Simulation summary

Compound & Symmetry & Case & Method & Remark & Result \\
\hline
HfZrO$_{4}$ & Cmmm, #65 & $\mathrm{La_{Zr}}$, Δμ$_{i}$ = 0 for all elements, relative to the elemental phases & DFT-HSE06 & a hybrid suits this metal reservoir poorly; not checked against measurements & charge-state +1 formation energy (E$_{F}$ at the VB maximum) 3.38 eV \\
hafnon (HfSiO$_{4}$) & - & $\mathrm{Ta_{Si}}$, Δμ$_{i}$ = 0 for all elements, relative to the elemental phases & DFT-HSE06 & an unsure finite-size correction; a hybrid suits this metal reservoir poorly; not checked against measurements & charge-state -5 formation energy (E$_{F}$ at the VB maximum) 36.13 eV \\
stibnite Sb$_{2}$S$_{3}$ & Pnma, #62 & $\mathrm{Zr_{Sb}}$, 4c site, 5 S neighbors, mean distance 2.70 Å, chemical potentials giving the lowest formation energy: Δμ(Zr) = -4.34 eV, Δμ(Sb) = 0 eV (elemental references) & r2SCAN+rVV10 with HSE06 band edges & a lower state may be missing; not checked against measurements & charge-state +1 formation energy (E$_{F}$ at the VB maximum) -0.40 eV; charge-state 0 formation energy (E$_{F}$ at the VB maximum) 1.13 eV; charge-state -1 formation energy (E$_{F}$ at the VB maximum) 2.40 eV; E$_{form}$ (E$_{F}$ at midgap) 0.52 eV \\
orthorhombic Sb$_{2}$Se$_{3}$ & Pnma, #62 & $\mathrm{Cr_{i}}$, Δμ$_{i}$ = 0 for all elements, relative to the elemental phases & DFT-HSE06 & a lower state may be missing; a hybrid suits this metal reservoir poorly; not checked against measurements & charge-state -3 formation energy (E$_{F}$ at the VB maximum) 4.31 eV; charge-state -4 formation energy (E$_{F}$ at the VB maximum) 5.70 eV \\
monoclinic Al$_{7}$BN$_{8}$ & Cm, #8 & $\mathrm{Ba_{Al}}$, chemically ordered alloy, 4b position with a first shell of 4 N at a mean radius of 1.90 Å, growth most favourable to this defect, μ − μ$_{element}$ = -1.12 eV for Ba and -2.23 eV for Al & r2SCAN with HSE06 band edges & the host itself is unstable; the chemical potentials are unsure; not converged with the cell's size; not checked against measurements & charge-state +2 formation energy (E$_{F}$ at the VB maximum) 2.82 eV; charge-state +1 formation energy (E$_{F}$ at the VB maximum) 4.89 eV \\
rhombohedral BaTiO$_{3}$ & R3m, #160 & $\mathrm{Mg_{i}}$, under the most favourable growth conditions for the dopant, Δμ_Mg = -0.54 eV relative to the elemental phase & r2SCAN with HSE06 band edges & a lower state may be missing; not checked against measurements & charge-state +2 formation energy (E$_{F}$ at the VB maximum) -3.43 eV; E$_{form}$ (E$_{F}$ at midgap) 0.53 eV \\
1T-HfS$_{2}$ & P$\bar{3}$m1, #164 & $\mathrm{K_{Hf}}$, under the most favourable growth conditions for the dopant, Δμ_K = -2.61 eV and Δμ_Hf = -5.1 eV relative to the elemental phases & r2SCAN+rVV10 with HSE06 band edges & not checked against measurements & charge-state +1 formation energy (E$_{F}$ at the VB maximum) 3.32 eV; charge-state -1 formation energy (E$_{F}$ at the VB maximum) 4.52 eV \\
InAlP2 & P-4m2 & interstitial B, in the growth that favours it most, with chemical potentials relative to the elements of -0.25 eV for B & r2SCAN with HSE06 band edges & a lower state may be missing; not checked against measurements & charge-state +3 formation energy (E$_{F}$ at the VB maximum) 1.86 eV; charge-state +2 formation energy (E$_{F}$ at the VB maximum) 2.38 eV; charge-state +1 formation energy (E$_{F}$ at the VB maximum) 2.75 eV; charge-state 0 formation energy (E$_{F}$ at the VB maximum) 4.20 eV; charge-state -1 formation energy (E$_{F}$ at the VB maximum) 5.99 eV; charge-state -2 formation energy (E$_{F}$ at the VB maximum) 8.15 eV \\
orthorhombic Si$_{2}$CN$_{4}$ & Aea2, #41 & $\mathrm{Cd_{C}}$, growth conditions Δμ_Cd = -0.08 eV and Δμ_C = 0 eV, measured from the elemental solids or gases & r2SCAN with HSE06 band edges & the host itself is unstable; the chemical potentials are unsure; not converged with the cell's size; an unsure finite-size correction; not checked against measurements & charge-state +4 formation energy (E$_{F}$ at the VB maximum) -0.09 eV; charge-state +3 formation energy (E$_{F}$ at the VB maximum) -0.13 eV \\
rhombohedral Bi2Te3 & R-3m & interstitial Pd, in the growth that favours it most, with chemical potentials relative to the elements of -0.54 eV for Pd & r2SCAN+rVV10 with HSE06 band edges & a lower state may be missing; not checked against measurements & charge-state 0 formation energy (E$_{F}$ at the VB maximum) 0.81 eV; E$_{form}$ (E$_{F}$ at midgap) 0.81 eV \\
GaAlSb2 & P-4m2 & W on Al's site, an ordered alloy, in the growth that favours it most, with chemical potentials relative to the elements of 0 eV for W and -0.48 eV for Al & r2SCAN+rVV10 with HSE06 band edges & the defect may not keep this charge in a larger cell; not checked against measurements & charge-state -2 formation energy (E$_{F}$ at the VB maximum) 6.33 eV \\
α-GeSe & Pnma & Pt on Ge's site, in the growth that favours it most, with chemical potentials relative to the elements of -1.43 eV for Pt and 0 eV for Ge & r2SCAN+rVV10 with HSE06 band edges & the defect may not keep this charge in a larger cell; not checked against measurements & charge-state +1 formation energy (E$_{F}$ at the VB maximum) 2.48 eV \\
cubic Mg$_{3}$CdTe$_{4}$ & P$\bar{4}$3m, #215 & $\mathrm{Bi_{Mg}}$, chemically ordered alloy, growth conditions giving the lowest formation energy, Δμ(Bi) = 0 eV, Δμ(Mg) = -1.61 eV with respect to elemental Bi and Mg & r2SCAN+rVV10 with HSE06 band edges & not checked against measurements & charge-state +2 formation energy (E$_{F}$ at the VB maximum) -0.35 eV; charge-state +1 formation energy (E$_{F}$ at the VB maximum) -0.36 eV; charge-state 0 formation energy (E$_{F}$ at the VB maximum) 1.52 eV; charge-state -1 formation energy (E$_{F}$ at the VB maximum) 3.91 eV; charge-state -2 formation energy (E$_{F}$ at the VB maximum) 6.99 eV; charge-state -3 formation energy (E$_{F}$ at the VB maximum) 10.24 eV \\
zinc-blende GeSi & - & $\mathrm{Pd_{Ge}}$, Δμ$_{i}$ = 0 for all elements, relative to the elemental phases & DFT-HSE06 & a hybrid suits this metal reservoir poorly; not checked against measurements & charge-state +1 formation energy (E$_{F}$ at the VB maximum) 0.86 eV \\
tetragonal MgZnSe$_{2}$ & P$\bar{4}$m2, #115 & $\mathrm{Ta_{i}}$, alloy with ordered site occupancies, growth conditions best suited to forming the defect, μ_Ta − μ_Ta(elemental) = -0.11 eV & r2SCAN+rVV10 with HSE06 band edges & a lower state may be missing; an unsure finite-size correction; not checked against measurements & charge-state +4 formation energy (E$_{F}$ at the VB maximum) -0.03 eV; charge-state +3 formation energy (E$_{F}$ at the VB maximum) 0.06 eV \\
cubic InAl$_{3}$As$_{4}$ & P$\bar{4}$3m, #215 & $\mathrm{Au_{In}}$, chemically ordered alloy, growth conditions giving the lowest formation energy, Δμ(Au) = 0 eV, Δμ(In) = -0.7 eV with respect to elemental Au and In & r2SCAN with HSE06 band edges & a lower state may be missing; not checked against measurements & charge-state +1 formation energy (E$_{F}$ at the VB maximum) 1.42 eV; charge-state 0 formation energy (E$_{F}$ at the VB maximum) 1.79 eV \\
orthorhombic PbZrO$_{3}$ & - & $\mathrm{P_{i}}$, under the most favourable growth conditions for the dopant, Δμ_P = -3.52 eV relative to the elemental phase & r2SCAN with HSE06 band edges & a lower state may be missing; not checked against measurements & charge-state -2 formation energy (E$_{F}$ at the VB maximum) 13.15 eV; charge-state -3 formation energy (E$_{F}$ at the VB maximum) 15.03 eV \\
rhombohedral YOF & R$\bar{3}$m, #166 & $\mathrm{Se_{O}}$, Δμ$_{i}$ = 0 for all elements, relative to the elemental phases & DFT-HSE06 & an unsure finite-size correction; not checked against measurements & charge-state +6 formation energy (E$_{F}$ at the VB maximum) -5.08 eV \\
monoclinic As$_{2}$Se$_{3}$ & C2/m, #12 & $\mathrm{Ni_{i}}$, under the most favourable growth conditions for the dopant, Δμ_Ni = -0.79 eV relative to the elemental phase & r2SCAN+rVV10 with HSE06 band edges & a lower state may be missing; the defect may not keep this charge in a larger cell; not checked against measurements & charge-state +4 formation energy (E$_{F}$ at the VB maximum) 0.78 eV \\
Ge4Se3S & P-1 & Si on S's site, an ordered alloy, in the growth that favours it most, with chemical potentials relative to the elements of -1.06 eV for Si and -0.6 eV for S & r2SCAN+rVV10 with HSE06 band edges & the defect may not keep this charge in a larger cell; not checked against measurements & charge-state +3 formation energy (E$_{F}$ at the VB maximum) 3.14 eV \\
α-AlF3 & R-3c & C on Al's site, with the pure elements as reservoirs & DFT-HSE06 & not checked against measurements & charge-state -4 formation energy (E$_{F}$ at the VB maximum) 48.03 eV \\
MgZnO2 & Pmc21 & Si on O's site, an ordered alloy, on the 2a site with 2 Mg + 2 Zn neighbours at a mean 1.98 Å, in the growth that favours it most, with chemical potentials relative to the elements of -3.1 eV for Si and -3.28 eV for O & r2SCAN with HSE06 band edges & the host itself is unstable; the chemical potentials are unsure; not checked against measurements & charge-state +2 formation energy (E$_{F}$ at the VB maximum) 0.53 eV \\
monoclinic ScAl$_{7}$N$_{8}$ & Cm, #8 & $\mathrm{Pd_{Sc}}$, chemically ordered alloy, growth conditions giving the lowest formation energy, Δμ(Pd) = -0.13 eV, Δμ(Sc) = -3.33 eV with respect to elemental Pd and Sc & r2SCAN with HSE06 band edges & the host itself is unstable; the chemical potentials are unsure; not checked against measurements & charge-state +2 formation energy (E$_{F}$ at the VB maximum) 1.51 eV; charge-state +1 formation energy (E$_{F}$ at the VB maximum) 2.34 eV; charge-state 0 formation energy (E$_{F}$ at the VB maximum) 3.98 eV; charge-state -1 formation energy (E$_{F}$ at the VB maximum) 6.99 eV; charge-state -2 formation energy (E$_{F}$ at the VB maximum) 10.80 eV; E$_{form}$ (E$_{F}$ at midgap) 3.98 eV \\
monoclinic GaAl$_{7}$N$_{8}$ & Cm, #8 & $\mathrm{B_{Al}}$, ordered alloy, Wyckoff 4b, NN: 4 N, d$_{avg}$ = 1.89 Å, Δμ$_{i}$ = 0 vs. pure elements & DFT-HSE06 & not checked against measurements & charge-state +1 formation energy (E$_{F}$ at the VB maximum) 1.92 eV \\
luzonite Ga$_{3}$AlAs$_{4}$ & P$\bar{4}$3m, #215 & $\mathrm{Sn_{Al}}$, chemically ordered alloy, growth conditions giving the lowest formation energy, Δμ(Sn) = 0 eV, Δμ(Al) = -1.1 eV with respect to elemental Sn and Al & r2SCAN with HSE06 band edges + a hydrogenic model with r2SCAN's band mass & not checked against measurements & charge-state 0 formation energy (E$_{F}$ at the VB maximum) 1.10 eV \\
zinc-blende CdTe & - & $\mathrm{B_{Cd}}$, under the most favourable growth conditions for the dopant, Δμ_B = 0 eV and Δμ_Cd = -1.03 eV relative to the elemental phases & r2SCAN+rVV10 with HSE06 band edges & not checked against measurements & charge-state +1 formation energy (E$_{F}$ at the VB maximum) 1.11 eV; E$_{form}$ (E$_{F}$ at midgap) 1.89 eV \\
cubic La2O3 & Ia-3 & Si on O's site, in the growth that favours it most, with chemical potentials relative to the elements of -0.56 eV for Si and -5.41 eV for O & r2SCAN with HSE06 band edges & not checked against measurements & charge-state +3 formation energy (E$_{F}$ at the VB maximum) -7.61 eV; charge-state +1 formation energy (E$_{F}$ at the VB maximum) -0.44 eV; charge-state 0 formation energy (E$_{F}$ at the VB maximum) 2.65 eV; charge-state -1 formation energy (E$_{F}$ at the VB maximum) 7.08 eV; charge-state -2 formation energy (E$_{F}$ at the VB maximum) 11.21 eV \\
triclinic Ge$_{4}$SeS$_{3}$ & P$\bar{1}$, #2 & $\mathrm{Rh_{Ge}}$, ordered alloy, site 2i, 2 × S + 1 × Se at ⟨d⟩ = 2.48 Å, defect-favouring growth conditions, Δμ(Rh) = -1.61 eV and Δμ(Ge) = 0 eV vs. the elements & r2SCAN+rVV10 with HSE06 band edges & not checked against measurements & charge-state -2 formation energy (E$_{F}$ at the VB maximum) 3.83 eV \\
2H-MoTe$_{2}$ & - & $\mathrm{Ta_{i}}$, Δμ$_{i}$ = 0 for all elements, relative to the elemental phases & DFT-HSE06 & a lower state may be missing; a hybrid suits this metal reservoir poorly; not checked against measurements & charge-state -1 formation energy (E$_{F}$ at the VB maximum) 2.08 eV \\
zinc-blende BN & - & $\mathrm{Au_{B}}$, under the most favourable growth conditions for the dopant, Δμ_Au = 0 eV and Δμ_B = -1.6 eV relative to the elemental phases & r2SCAN with HSE06 band edges & not converged with the cell's size; not checked against measurements & charge-state +1 formation energy (E$_{F}$ at the VB maximum) 11.37 eV; charge-state 0 formation energy (E$_{F}$ at the VB maximum) 13.26 eV; charge-state -1 formation energy (E$_{F}$ at the VB maximum) 16.23 eV; charge-state -2 formation energy (E$_{F}$ at the VB maximum) 20.13 eV; E$_{form}$ (E$_{F}$ at midgap) 13.26 eV \\
tetragonal Al$_{2}$SbAs & P$\bar{4}$m2, #115 & $\mathrm{Zn_{Al}}$, chemically ordered alloy, growth conditions giving the lowest formation energy, Δμ(Zn) = 0 eV, Δμ(Al) = -0.37 eV with respect to elemental Zn and Al & r2SCAN+rVV10 with HSE06 band edges & not converged with the cell's size; not checked against measurements & charge-state 0 formation energy (E$_{F}$ at the VB maximum) 0.84 eV \\
rutile MgF$_{2}$ & - & $\mathrm{Mn_{Mg}}$, under the most favourable growth conditions for the dopant, Δμ_Mn = 0 eV and Δμ_Mg = -2.68 eV relative to the elemental phases & r2SCAN with HSE06 band edges & an unsure finite-size correction; not checked against measurements & charge-state +2 formation energy (E$_{F}$ at the VB maximum) -5.23 eV \\